DFT results

[r2SCAN] La4C2Br5 (Immm), r2SCAN structure, axes a < b < c (remark: without dispersion, so weakly bound layers or chains may lie too far apart): ballistic conductance per area (across the (001) plane) = 0.0117 ×10¹⁵ S/m², ballistic conductance per area (across the (100) plane) = 0.194 ×10¹⁵ S/m², ballistic conductance per area (across the (010) plane) = 0.0536 ×10¹⁵ S/m², ballistic conductance per area (across the (110) plane) = 0.175 ×10¹⁵ S/m², ballistic conductance per area (across the (101) plane) = 0.190 ×10¹⁵ S/m², ballistic conductance per area (across the (011) plane) = 0.0490 ×10¹⁵ S/m²
[transition-state theory on rev-vdW-DF2//r2SCAN+rVV10] methylated amorphous SiO2 (a model of SiOCH), with 2.8 Si-CH3 and 1.4 OH per nm², reaction O-[C3H9Si]* + CoCp2 → O-Co(C5H5)* + [C3H9Si]C5H5 (CoCp2 = bis(cyclopentadienyl)cobalt) at a full inhibitor layer of (dimethylamino)trimethylsilane (bound by SiMe3(NMe2) + H* → SiC3H9* + C2H7N; 0.7 per nm²), 1.45 nm² cell, gas at 10 Pa (remark: not checked against measurements; a higher saddle may lie on the way; from a constrained structure, not a true saddle; its electronic state is in doubt; one patch of a glass that a learned potential made; the slab may have a lower form; with estimated vibrations): log10 of the net rate per site in s⁻¹, ignoring competing reactions (150 °C) = -27.4, log10 of the net rate per site in s⁻¹, ignoring competing reactions (250 °C) = -22.2, log10 of the net rate per site in s⁻¹, ignoring competing reactions (350 °C) = -18.7
[HSE06 on r2SCAN geometries] amorphous indium-zinc oxide (1:1 In:Zn), O atom (bonded to 1 In and 3 Zn at 1.93 to 2.13 Å), defect-free quenched configuration #2 (remark: such values missed their lab check; a learned potential made the glass): quadrupole coupling C_Q of ¹⁷O = -1.26 MHz
[scalar-relativistic r2SCAN] single gas-phase pair of neutral C and Hg atoms, state: lowest found, energy reference: free atoms (remark: not checked against measurements): interaction energy (0.5 Å apart) = 771.9 eV, interaction energy (0.6 Å apart) = 434.4 eV, interaction energy (0.7 Å apart) = 249.0 eV, interaction energy (0.8 Å apart) = 146.4 eV, interaction energy (0.9 Å apart) = 88.42 eV, interaction energy (1 Å apart) = 54.42 eV
[r2SCAN] AlTi₂N (P6₃/mmc), molybdenum substitutional on titanium: Bader charge of Mo = -0.11 e, magnetic moment of Mo = 0.0 μB, relaxation volume = -1.4 Å³, shortest Mo-N distance = 2.16 Å, shortest Mo-Al distance = 2.75 Å
[r2SCAN with HSE06 band edges] α-Si3N4 (P31c), Be on Si's site, on the 6c site with 4 N neighbours at a mean 1.73 Å, in the growth that favours it most, with chemical potentials relative to the elements of -1.92 eV for Be and -1.6 eV for Si (remark: not checked against measurements): formation energy with Fermi level at valence band top (charge 0) = 4.38 eV, formation energy with Fermi level at valence band top (charge -1) = 5.38 eV, formation energy with Fermi level at valence band top (charge -2) = 7.24 eV, formation energy with Fermi level in mid gap = 1.11 eV
[LC-ωPBE-D3(BJ)/SMD//B3LYP-D4] H₃PO₄ + SiH(SiH₃)₃ = Si(SiH₃)₃(OP(O)(OH)₂) + H₂ (aqueous, forward reaction), in pure water, 1 M undissociated molecules, continuum solvation only (remark: checked against only a few measurements): Gibbs energy of reaction at 25 °C = -34.4 kJ/mol
[HSE06 on r2SCAN geometries] low-density amorphous structure of InGaZnO₄ at 4.75 grams per cubic centimetre, metal with the most spin at interstitial H (charge 0; with a neutral H atom or a hole on O) (remark: a learned potential made the glass; the isotropic part lacks core polarization; such forms are almost never the stable ones; some sites aren't minima in HSE06; most sites ionize in HSE06): isotropic ⁶⁷Zn hyperfine coupling (mean over 7 sites where that is Zn) = -53.0 MHz, isotropic ⁶⁷Zn hyperfine coupling (lowest of 7 sites where that is Zn) = -92.0 MHz, isotropic ⁶⁷Zn hyperfine coupling (highest of 7 sites where that is Zn) = 15.0 MHz, scatter (1σ) of the isotropic ⁶⁷Zn hyperfine coupling (over 7 sites where that is Zn) = 40 MHz
[LAK on r2SCAN geometries] amorphous gallium-zinc oxide (1:2 Ga:Zn), Ga atom (neighbours O at 1.83, 1.86, 1.86 and 1.90 Å; nearest metal Ga at 3.00 Å; 2.71 Å from the defect) at interstitial H (charge 0; as H on metal; nearest metals Zn at 1.7 Å, Ga at 1.9 Å, Ga at 2.7 Å, Zn at 2.9 Å and Ga at 2.9 Å) (remark: a learned potential made the glass; the structure isn't a minimum in HSE06; the isotropic part lacks core polarization; this form is never the stable one in HSE06): isotropic ⁶⁹Ga hyperfine coupling = -31.3 MHz, principal ⁶⁹Ga hyperfine value (smallest in size) = -30.0 MHz, principal ⁶⁹Ga hyperfine value (middle in size) = -31.6 MHz, principal ⁶⁹Ga hyperfine value (largest in size) = -32.3 MHz
[DD-r2SCAN] monoclinic HfO2 (P21/c), interstitial Au, net spin 0 μB at charge +1 and 1 μB at charge 0 (remark: one charge is never the lowest (negative U); the host also self-traps holes; such barriers missed their lab check, and real ones can be far lower): Marcus capture barrier (hole capture at charge 0) = 2.22 eV
[ωB97M-V/SMD//B3LYP-D4] acid-hydrolytic rupture of the Si–N linkage of Si(NH₂)F₂-NHSiH₃ (a molecular model of silicon nitride) by H₃O⁺ in aqueous media, with 3 extra explicit water molecules and 1 M etchant, via an associative route (remark: this method missed its lab check): electronic energy of the reactant complex relative to the separated reactants = -38.0 kJ/mol, electronic energy of the first transition state relative to the separated reactants (Si-O forms) = -23.9 kJ/mol, electronic energy of the first intermediate relative to the separated reactants (adduct) = -83.8 kJ/mol, electronic energy of the second transition state relative to the separated reactants (H transfer) = -81.3 kJ/mol, electronic energy of the second intermediate relative to the separated reactants (adduct) = -94.4 kJ/mol, electronic energy of the third transition state relative to the separated reactants (2 H transfers) = -78.9 kJ/mol
[HSE06] tetragonal P42/nmc phase of ZrO₂ in which germanium replaces 12.5% of the cations and fills consecutive cation planes normal to the polar phase's a axis one at a time, Zr₂₈Ge₄O₆₄ periodic cell, no epitaxial constraint, relaxed lattice (remark: the same calculation in r2SCAN+rVV10 missed its lab check; the tetragonal cell is distorted, and is tetragonal only on average): mean static permittivity (at fixed strain) = 38.0, lowest principal static permittivity (at fixed strain) = 21.1, middle principal static permittivity (at fixed strain) = 45.4, highest principal static permittivity (at fixed strain) = 47.6
[r2SCAN] amorphous indium-gallium oxide (3:1 In:Ga), O atom (bonded to 4 In; to 3 In without the defect; 3.96 Å from the defect) at an O vacancy (charge 0; the missing O was bonded to 4 In; nearest metals In at 1.9 Å, In at 2.1 Å, In at 2.3 Å, In at 3.0 Å and Ga at 3.2 Å) (remark: not checked against measurements; a learned potential made the glass; it may ionize in a larger cell; with the core hole its sign may differ): initial-state O 1s binding-energy shift (relative to its element's mean in the defect-free film) = -0.34 eV, initial-state O 1s binding-energy shift (relative to the same atom without the defect) = 0.02 eV
[ωB97M(2)//PBE0-D3(BJ)] gas-phase reaction HMe-amd → CH3NC(CH3)NCH2 + H2, HMe-amd: N,N'-dimethylacetamidine (remark: not checked against measurements): reaction enthalpy at 298 K = 137.1 kJ/mol
[PBEsol] Pd_5 on Ru(0001)-(2×2)-O (0.25 ML, hcp sites), lowest-energy isomer identified, without surface reaction (remark: the same calculation in r2SCAN+rVV10 missed its lab check; a larger cell may hold a lower, longer shape; rests on an intact structure that is metastable against reacting with the surface): binding energy per atom against isolated adatoms (positive if bound) = 0.26 eV, energy to detach one atom as an isolated adatom = 0.45 eV, energy per atom relative to the bulk metal = 0.52 eV, binding energy per atom against free atoms (positive if bound) = 3.93 eV, energy to split into adsorbed clusters of 3 and 2 atoms = 0.59 eV
[scalar-relativistic LDA] an isolated pair of neutral N and K atoms, lowest electronic state found, head-on collision, by centre-of-mass energy (remark: not checked against measurements): distance of closest approach (at 1000 eV) = 0.3331 Å, distance of closest approach (at 3000 eV) = 0.2018 Å
[r2SCAN] t-phase (P42/nmc) Hf₀.₅Zr₀.₅O₂ with Si dopants on 6.25% of cation sites and non-charge-compensating vacancies on 3.12% of O sites, zero stress, one Hf₁₅Zr₁₅Si₂O₆₂ special quasirandom structure (SQS) (remark: the same calculation in r2SCAN+rVV10 missed its lab check; the polar phase is strongly distorted; the tetragonal cell is distorted, and is tetragonal only on average): energy relative to the polar Pca21 phase = -5.9 meV per formula unit
[transition-state theory on r2SCAN+rVV10] bare Mo(110) slab, tricarbonyl(trimethylenemethane)ruthenium adsorbed on a full inhibitor layer of pyridine (bound by pyridine → C5H4N* + ½ H2; 4.6 per nm²), cell footprint 1.54 nm² (remark: not checked against measurements; with estimated vibrations): log10 of the rate constant of molecular desorption in s⁻¹ (150 °C) = 12.9
[r2SCAN+rVV10//rev-vdW-DF2] BH2 adsorbed on Rh(111) precovered with 1.3 acac per nm², 1.57 nm² cell, acac: acetylacetonate (remark: the same calculation in rev-vdW-DF2 missed its lab check on clean surfaces; a bond is so stretched that an adsorbate may be little more than its pieces; the slab's lower magnetic state isn't used; the clean surface's cell may differ in width): change in adsorption energy from the clean surface (positive if weaker) = 0.00 eV
[ωB97M-V/SMD//B3LYP-D4 with 12 explicit outer waters plus a DLPNO-CCSD(T) correction found without them] I⁻ binding to [Cu(H₂O)₄]⁺ in water (giving [CuI(H₂O)₃] + H₂O) (remark: the same calculation in ωB97M-V/SMD missed its lab check; the method's mean absolute error on like measurements is 2.3 log units): log10 of the binding constant at 25 °C = 6.1
[r2SCAN] amorphous indium-zinc oxide (1:2 In:Zn), 12 O atoms (those within 4 Å of the defect) at an O vacancy (charge 0; the missing O was bonded to 3 In and 1 Zn; nearest metals In at 1.2 Å, Zn at 2.1 Å, In at 2.3 Å, In at 3.1 Å and In at 3.2 Å) (remark: not checked against measurements; a learned potential made the glass; the structure isn't a minimum in HSE06): mean initial-state O 1s binding-energy shift (relative to the same atoms without the defect) = 0.07 eV
[r2SCAN-D4//ωB97X-D3(BJ)] gaseous IO, name: iodine monoxide: adiabatic ionization energy = 9.63 eV
[scalar-relativistic CCSD(T)] single gas-phase pair of neutral Co and Cu atoms, lowest electronic state found, unrestricted calculation (remark: unlike r2SCAN's): net number of unpaired spins (0.5 Å apart) = 0.00, net number of unpaired spins (1.1 Å apart) = 2, net number of unpaired spins (1.3 Å apart) = 0.00
[r2SCAN+rVV10] Si(100)-(2×1) with two H atoms per dimer, one at each end, Cl atom (bonded to Nb; Cl-Nb 2.33 Å; one of 4 alike) of intact adsorbed NbCl5, coverage 0.85 × 10¹⁴ cm⁻²: height above the adsorbate-free surface's top heavy atom = 3.2 Å
[r2SCAN+rVV10] single Na adatom on free-standing pristine monolayer h-BN under 4% biaxial tensile strain, as adsorbed: Bader charge of Na = 0.11 e, Hirshfeld moment of Na = 0.83 μB, net spin moment = 1 μB, shortest Na-N distance = 3.58 Å, shortest Na-B distance = 3.87 Å
[RPBE] threefold-coordinated Si atom with one dangling bond and three Si neighbours, near the interface between HfSiO₄ and Si(001), 0.6 Å into the Si from interface 1, the upper (001) face of Si against HfSiO4, total charge 0, reaction: Si• + H2O → Si-OH + H (remark: one path at one site in one model; the released atom ends up bonded, not free; an end point may not be fully relaxed; more than one step, with one saddle converged; the path dips below its end; the products have a lower arrangement; not checked against measurements): reverse barrier = 0.42 eV
[G₀W₀@r2SCAN + r2SCAN relaxation energies] cubic In₂O₃, chlorine interstitial (remark: a lower state may be missing; an unsure finite-size correction; the host's gap may be too narrow; a doubtful quasiparticle; not converged with the cell's size; not checked against measurements): transition level above valence band (+3/+1) = 0.31 eV
[DD-PBE0 on HSE06 geometries] monoclinic ZrO2 (P21/c), C on O's site, charge +2, spin 1, on the O site with 3 Zr at a mean 2.09 Å, about C1 symmetry, nucleus: Zr with 6 O at 2.03 to 2.19 Å and 1 C at 2.40 Å, 2.4 Å from the atom with the most spin (remark: this charge is never the stable one; the ground state is unsure): quadrupole coupling eQVzz/h of ⁹¹Zr = 38.6 MHz, net spin on the atom (in its Voronoi cell) = 0.086 electrons
[RPBE//r2SCAN+rVV10] Co (0001) surface, no adsorbates, etch step HF(g) → F (on 3 Co) + H (on 3 Co) (HF breaking its H-F bond), simulation cell with a 0.84 nm² cross-section parallel to the surface (remark: not checked against measurements): adsorption energy before reaction (negative if bound) = 0.09 eV, reaction energy (from the separated reactants to the product) = -0.41 eV
[B2GP-PLYP-D3(BJ)//ωB97X-D3(BJ)] NO⁻ formation via Rh atom loss upon electron attachment to gas-phase Rh(NO) (remark: not checked against measurements; a ground state's spin is unsure; an atom's spin-orbit lowering may be too small): thermochemical threshold energy at 0 K = 3.23 eV
[r2SCAN on r2SCAN+rVV10 geometries] 2H-MoS2 (P63/mmc) with V on 2% of the Mo sites (3.7×10²⁰ cm⁻³), bulk layered crystal, periodic array of neutral dopants, at the undoped r2SCAN+rVV10 lattice, no spin-orbit coupling (remark: the same calculation in HSE06 missed its lab check): optical effective mass along c (undoped host with as many holes in rigid bands) = 0.913 m_e, optical effective mass perpendicular to c (undoped host with as many holes in rigid bands) = 0.734 m_e
[r2SCAN] nitrogen vacancy with added oxygen near the interface between Si₃N₄ and (001) silicon, 0.1 Å from interface 1 on the Si side (remark: one site in one model; not checked against measurements): passivation reaction energy (negative if exothermic) exchanging atoms with O2 molecules (Fermi level at mid-gap of Si) = -5.47 eV, passivation reaction energy (negative if exothermic) from H2O, releasing H2 (Fermi level at mid-gap of Si) = -2.98 eV